{"compound": "rhombohedral InAl3N3As", "space_group": "R3m, No. 160", "method": "r2SCAN", "minimum optical phonon frequency ω_min at the Γ point (imaginary modes negative) [cm-1]": 81.18}
{"compound": "orthorhombic TaNb3AsBi3", "space_group": "Pmm2, No. 25", "system": "-2.4% axial strain in the [010] direction", "method": "r2SCAN", "minimum optical phonon frequency ω_min at the Γ point (imaginary modes negative) [cm-1]": 40.67}
{"compound": "rhombohedral ordered Cd0.5Hg0.5S", "space_group": "R3m, No. 160", "method": "MACE-MPA-0 (machine-learned potential)", "minimum optical phonon frequency ω_min at the Γ point (imaginary modes negative) [cm-1]": 23.18}
{"compound": "orthorhombic ordered W1.5Mo0.5Ru", "space_group": "Cmmm, No. 65", "method": "PBEsol", "minimum optical phonon frequency ω_min at the Γ point (imaginary modes negative) [cm-1]": -56.41}